Computed values

[hybrid DFT (HSE06)] trigonal Ba1 O9 Sr2 Zr3 (space group P3̄m1, trigonal): computed E_gap = 4.8 eV
[CHGNet 0.3.0 (machine-learned potential)] monoclinic La2 O6 S1 (space group C2/c, monoclinic), (010) in-plane biaxial strain of +1.6%, no out-of-plane cell relaxation: energy relative to the unstrained structure = 4.466 meV/atom, mean in-plane stress σ∥ (positive = tensile) = 3.054 GPa
[DFT (r2SCAN)] trigonal Hf2 Ta1 (space group P3̄m1, trigonal), at 1 GPa: computed E_gap = 0.0 eV
[DFT (r2SCAN)] monoclinic Al1 As2 Ga1 (space group Cm, monoclinic), -1% isotropic strain within the (001) plane: computed minimum direct energy gap = 1.356 eV
[DFT (PBE)] hexagonal N2 Nb1 Ta1 (space group P6̄m2, hexagonal), at 3 GPa: computed E_gap = 0.0 eV
[DFT (PBEsol)] Cs2Pd2PtS4 (space group Fmmm): computed E_gap = 1.3 eV
[DFT (PBEsol)] Ni2Ti2N3F3 (space group R3): computed E_gap = 0.0 eV
[PET-OMat-S (machine-learned potential)] tetragonal Ba2 O8 Pt3 Zr2 (space group I4/mmm, tetragonal): cell volume per atom = 16 Å³/atom